We ran PBE+D3(BJ) on a 2D sheet of epsilon-indium(II) selenide (3 layers) and found that its ionization potential (IP) is 5.48 eV.